{"formula": "SnNpCl6", "sg": "R-3", "xc": "r2SCAN+rVV10 shifted to the HSE06 gap", "refractive index for 589 nm light polarised normal to the c axis": 2.16, "refractive index at 589 nm for light polarized along c": 2.20}
{"formula": "GaNi4Ge3", "sg": "Cm", "xc": "r2SCAN", "imaginary dielectric function ε_2 (interband only) at 3 eV": 12, "imaginary dielectric function ε_2 (interband only) at 5 eV": 13}